First-principles data

Within transition-state theory on optB88-vdW//r2SCAN+rVV10, the reaction O-H* + GaMe3 → O-GaMe2* + CH4 (GaMe3 = trimethylgallium) at a full inhibitor layer of butanethiol (bound by BuSH + OH* → C4H9S* + H2O; 3.3 per nm²) on a-HfO₂ with a surface OH coverage of 6.7 per nm² (1.19 nm² cell, gas at 10 Pa) (remark: not checked against measurements; one patch of a glass that a learned potential made; with estimated vibrations) is found to have a Arrhenius activation energy of the reaction from the adsorbed state (250 °C) of 1.25 eV, a log10 of the rate constant of the reaction from the adsorbed state in s⁻¹ (250 °C) of 1.1, a log10 of the reverse rate constant in s⁻¹ (250 °C) of -1.4, a Arrhenius activation energy of desorption of the gaseous product (250 °C) of 0.18 eV, a log10 of the rate constant of desorption of the gaseous product in s⁻¹ (250 °C) of 10.9 and a log10 of the reaction probability per collision (250 °C) of -9.1.

Within transition-state theory on r2SCAN+rVV10, the reaction Hf(NEtMe)4 → C12H31HfN4* + H* (by C-H scission; Hf(NEtMe)4 = tetrakis(ethylmethylamido)hafnium) at a full inhibitor layer of butanethiol (bound by BuSH → C4H9S* + ½ H2; 6.1 per nm²), less one molecule per cell, on bare W(110) (1.48 nm² cell, gas at 10 Pa) (remark: not checked against measurements; a higher saddle may lie on the way; the reference layer relaxed to a lower form; with estimated vibrations) is found to have a Arrhenius activation energy of the reaction from the adsorbed state (250 °C) of 2.13 eV, a log10 of the prefactor of the reaction from the adsorbed state in s⁻¹ (250 °C) of 9.4, a log10 of the rate constant of the reaction from the adsorbed state in s⁻¹ (250 °C) of -11.2, a log10 of the reverse rate constant in s⁻¹ (250 °C) of 7.7 and a log10 of the reaction probability per collision (250 °C) of -25.8.